Simulation summary

## β-Si3N4(0001) with 6.0 OH and 6.0 NH per nm², carrying the product of O-H* + RuCpEt(CO)2 → O-Ru(C5H5)(CO)2* + C2H6, reaction Ru(C5H5)(CO)2* + H2 → RuH(CO)2* + CpH, 1.50 nm² of surface per supercell
r²SCAN+rVV10 results
remark: the slab has a lower form
Ru–H bond length of the newly formed bond in the product: 1.55 angstrom

## Cu2O(100) with 5.6 bridging OH per nm² (a model of copper's native oxide), carrying the product of O-H* + Ru(dmpd)2 → O-Ru(dmpd)* + Hdmpd, reaction Ru(dmpd)* + H2 → RuH* + Hdmpd, 1.43 nm² of surface per supercell
r²SCAN+rVV10 results
remark: the precursor's own reaction is doubtful; the reference surface relaxed to a lower form
Ru–H bond length of the newly formed bond in the product: 1.59 angstrom

## Si(100)-(2×1), with one H on each dimer atom, carrying the product of Si-H* + Ru(cymene)(chd) → Si-Ru(cymene)(chd·H)*, reaction Ru(cymene)(chd·H)* + H2 → RuH(cymene)* + chd·H2, 1.18 nm² of surface per supercell
r²SCAN+rVV10 results
remark: the precursor's own reaction is doubtful
Ru–H bond length of the newly formed bond in the product: 1.59 angstrom

## AlN(0001), with NH2 on three in four of the top Al atoms and NH3 on the rest, carrying the product of N-H* + Ru(EtCp)(NC4H4) → N-Ru(EtCp)* + pyrrole, reaction Ru(EtCp)* + H2 → RuH* + EtCpH, 1.00 nm² cell
r²SCAN+rVV10 results
remark: the polar slab has an unscreened field; the precursor's own reaction is doubtful
Ru–H bond length of the newly formed bond in the product: 1.59 angstrom